{"compound": "rhombohedral NaMn3C4O12", "space_group": "R32, No. 155", "method": "r²SCAN+U", "saturation magnetization [T]": 0.76, "Fermi-level spin polarization [%]": 100}
{"compound": "cubic lead hexafluorozirconate", "space_group": "Fm-3m, No. 225", "method": "DFT (r2SCAN)", "splitting of the top two valence bands [eV]": 1.55}
{"compound": "Na2MnSnSe4", "space_group": "I-4", "method": "r²SCAN+rVV10", "atomic volume [A^3/atom]": 28.1}
{"compound": "tetragonal AlPt5Ti", "space_group": "P4/mmm, No. 123", "method": "DFT (r2SCAN)", "⟨V_Bader⟩(Ti) [Å³]": 8.8, "⟨V_Bader⟩(Pt) [Å³]": 19.1, "⟨V_Bader⟩(Al) [Å³]": 4.4}
{"compound": "orthorhombic CuHfSi", "space_group": "Pnma, No. 62", "method": "DFT (r2SCAN)", "intraband plasma frequency [eV]": 3.35, "v_F,rms [×10⁵ m/s]": 4.07, "ρ·λ [×10⁻¹⁶ Ω m²]": 18.6, "smallest intraband plasma frequency [eV]": 2.98, "largest intraband plasma frequency [eV]": 3.95, "product of bulk resistivity and mean free path (ρ_0λ) along the optimal axis [×10⁻¹⁶ Ω m²]": 13.7}
{"compound": "orthorhombic AuCu3La4", "space_group": "Pmm2, No. 25", "method": "DFT (r2SCAN)", "magnetization M [Bohr magnetons per atom]": 0.03}
{"compound": "triclinic C21H14ClNO", "space_group": "P-1, No. 2", "method": "r²SCAN+rVV10", "m_e* [m₀]": 6.40}
{"compound": "trigonal ULi2Cs3Br9", "space_group": "P-3m1, No. 164", "method": "r²SCAN+U", "m*_DOS (electrons) [m₀]": 6.1, "effective conduction band density of states (300 K) [cm^-3]": 3.8e+20, "splitting between the lowest CB and the next like-spin CB [eV]": 0.00, "absolute energy difference between the majority- and minority-spin conduction band edges [eV]": 1.02, "hole mass [m₀]": 4.9, "hole DOS mass m_dh [m₀]": 2.1}
{"compound": "tetragonal TiDyGe", "space_group": "P4/nmm, No. 129", "method": "DFT (r2SCAN)", "Dy 5d PDOS per atom integrated over occupied states": 2.1, "centre of gravity of the occupied Dy 5d states with respect to the Fermi energy [eV]": -1.84, "Ti 3d PDOS per atom integrated over occupied states": 2.9, "centre of gravity of the occupied Ti 3d states with respect to the Fermi energy [eV]": -1.32, "Ge 4s PDOS per atom integrated over occupied states": 1.3, "centre of gravity of the occupied Ge 4s states with respect to the Fermi energy [eV]": -8.60}
{"compound": "Ac2PuN4", "space_group": "I4/mmm", "method": "DFT (r2SCAN)", "Pu 5f PDOS per atom integrated over occupied states": 5.0, "centre of gravity of the occupied Pu 5f states with respect to the Fermi energy [eV]": -2.09, "N 2p PDOS per atom integrated over occupied states": 3.7, "centre of gravity of the occupied N 2p states with respect to the Fermi energy [eV]": -2.82}
{"compound": "hexagonal Al6Au3La2", "space_group": "P-62m, No. 189", "method": "DFT (r2SCAN)", "g(E_F) [per eV per atom]": 0.57}
{"compound": "tetragonal Fe4YSi6", "space_group": "I-42m, No. 121", "method": "DFT (r2SCAN)", "highest spin moment in any atom-centred sphere [μ_B]": 0.68, "energy of the most stable non-altermagnetic spin configuration with respect to the most stable altermagnetic one [meV per magnetic atom]": -32}
{"compound": "monoclinic Ca2V2O9", "space_group": "C2/c, No. 15", "method": "DFT (r2SCAN)", "V 3d PDOS per atom integrated over occupied states": 2.9, "DOS-weighted average of E − E_VBM over occupied V 3d states [eV]": -2.80, "O 2p PDOS per atom integrated over occupied states": 4.7, "DOS-weighted average of E − E_VBM over occupied O 2p states [eV]": -2.01}
{"compound": "tetragonal Pt5Pd4Rh", "space_group": "P4/mmm, No. 123", "method": "DFT (r2SCAN)", "Fermi-level DOS projected onto Rh 4d orbitals (per eV per Rh atom)": 1.55, "Fermi-level DOS projected onto Pd 4d orbitals (per eV per Pd atom)": 1.32, "Fermi-level DOS projected onto Pt 5d orbitals (per eV per Pt atom)": 1.40}
{"compound": "orthorhombic AuSc", "space_group": "Pnma, No. 62", "method": "DFT (r2SCAN)", "absorption cross section per unit volume of a small sphere in water from 400 to 700 nm [μm²/μm³]": 20, "absorption cross section per unit volume of a small sphere in water from 700 to 1350 nm [μm²/μm³]": 6.3}
{"compound": "C12H10MnN4O10", "space_group": "C2/c", "method": "r²SCAN+rVV10", "electron effective mass m_e* at 11° to [10−1] [m₀]": 8.9, "electron mass parallel to the b-axis [m₀]": 11, "electron effective mass m_e* at 4° to [101] [m₀]": 11}